We ran LDA on Li12Nb4PO13 (space group P1) (remark: doubtful) and found that its maximum spin magnetic moment on a single atom is 0.001 Bohr magnetons. When a neutral Ni-on-La antisite in MgLa2Ni4Ge3 (space group P-4m2) (30-atom cell, from the pure elements) is calculated with AM05 (remark: doubtful: it includes the strain energy of another functional's geometry), the formation energy is 4.1 eV. We ran r2SCAN on a neutral missing Sn atom (site 2 of 2) in ordered Sn$_{0.375}$Si$_{0.625}$ (space group I-42m) (40-atom host supercell) and found that its avg. 1NN radial relaxation around the defect (+ outward, − inward) is -0.330 Å and its largest displacement magnitude among host-lattice atoms is 0.385 Å. We ran BLYP on CoNi$_5$ (101) (space group P4/mmm) (11.9-Å-thick slab) and found that its density of states within about 0.2 eV of the Fermi energy is 1.401 states/eV per atom, its spin polarization near the Fermi level is -78.35 % and its maximum spin magnetic moment on a single atom is 1.795 Bohr magnetons. When Pd$_4$AuIn (010) (space group C2/m) (5.9-Å-thick slab) is calculated with PBEsol, the density of states within about 0.2 eV of the Fermi energy is 0.849 states/eV per atom. We ran HSE06 on the (110) surface of CsCl-type CaPd (space group Pm-3m) (14.7 Å film) and found that its work function φ is 3.0 eV. When a 2D slab of USbAsO$_6$ (space group Cm) (N = 2 layers) is calculated with HISS, the calculated minimum direct band gap is 3.513 eV. When BaCa2Mg2In2 (space group R-3m) is calculated with r2SCAN+SOC, the density of states within about 0.4 eV of the Fermi energy is 0.509 states/eV per atom. When monoclinic NaSbS$_2$ (001) (space group C2/c) (11.3-Å-thick slab) is calculated with HSE06, the EA is 3.7 eV. We ran r2SCAN on Sr$_2$MgPoO$_6$ (space group C2/m) and found that its lattice parameter a is 9.919 Å, its b is 5.718 Å and its unit-cell edge length c is 5.772 Å. When Pd$_8$AuSn$_2$ (100) (space group C2/m) (13.3-Å-thick slab) is calculated with LDA, the density of states within about 0.2 eV of the Fermi energy is 0.522 states/eV per atom. We ran MS0 on Au at the Ge position in scheelite-type HfGeO$_4$ (substituted fraction x = 1/4) and found that its calculated HOMO-LUMO energy gap ΔE$_{HL}$ is 1.096 eV.